Simulation summary

compound, symmetry, case, measured, theory, remark, result
sodium trifluoromanganate (NaMnF₃), Pm3̄m, -, -, LDA, not the ground state; doubtful: it includes the strain energy of another functional's geometry, ΔEf -2.53 eV atom⁻¹
tantalum monophosphide (TaP), I4₁md, uniaxial [100] strain of -2.4%, -, PET-OMAD-S (machine-learned potential), -, energy relative to the unstrained structure 6.509 meV per atom; applied uniaxial stress (σ > 0 for tension) -5.712 GPa
delta-molybdenum mononitride, P6₃mc, -, -, rSCAN, -, N(E) within ~0.4 eV of EF 0.378 states/eV per atom
CdI2-type stannic selenide, -, uniaxial [11̄00] strain of +1.5%, "unstrained SnSe2 (CdI2 type (C6), P-3m1): band gap 1.0 eV (indirect)", r²SCAN+rVV10, -, calculated energy gap 0.80 eV